{"compound": "Co₃Ni₆Pd", "space_group": "P2₁/m", "method": "N12", "total magnetic moment per atom [μB per atom]": 0.87}
{"compound": "NiC₄N₂H₈O₄", "space_group": "C2/m", "system": "2D sheet, 1 monolayer", "method": "HSE06", "total magnetic moment per atom [μB per atom]": 0.11}
{"compound": "CoFeRh₂", "space_group": "I4̄m2", "method": "r²SCAN", "total magnetic moment per atom [μB per atom]": 1.54}
{"compound": "MnNi₄Pd", "space_group": "P1̄", "method": "BEEF-vdW", "total magnetic moment per atom [μB per atom]": 1.03}
{"compound": "FeGaIr", "space_group": "P6̄2m", "method": "LDA", "total magnetic moment per atom [μB per atom]": 0.98}
{"compound": "CoNi₂(0001)", "space_group": "P3̄m1", "system": "film 12.0 angstroms in thickness", "method": "rVV10", "total magnetic moment per atom [μB per atom]": 0.99}
{"compound": "Ir₂NiO₆(001)", "space_group": "P4₂/mnm", "system": "film 13.9 angstroms in thickness", "method": "GGA-PBEsol", "total magnetic moment per atom [μB per atom]": 0.26}
{"compound": "AlCo₂Si(110)", "space_group": "Fm3̄m", "system": "film 3.9 angstroms in thickness", "method": "HSE06", "total magnetic moment per atom [μB per atom]": 0.66}
{"compound": "Fe₂Pt₃", "space_group": "Fdd2", "method": "GGA-PBEsol", "total magnetic moment per atom [μB per atom]": 1.42}
{"compound": "AsCoSc₂(010)", "space_group": "Amm2", "system": "film 10.7 angstroms in thickness", "method": "GGA-PBEsol", "total magnetic moment per atom [μB per atom]": 0.10}
{"compound": "Fe₄Ti₃V(110)", "space_group": "P4/mmm", "system": "film 4.1 angstroms in thickness", "method": "r²SCAN", "remark": "doubtful", "total magnetic moment per atom [μB per atom]": 0.25}
{"compound": "MnRbSe₂(100)", "space_group": "I4̄m2", "system": "film 5.9 angstroms in thickness", "method": "PBEsol+SOC", "remark": "doubtful: the smearing may have much effect on the result", "total magnetic moment per atom [μB per atom]": 0.99}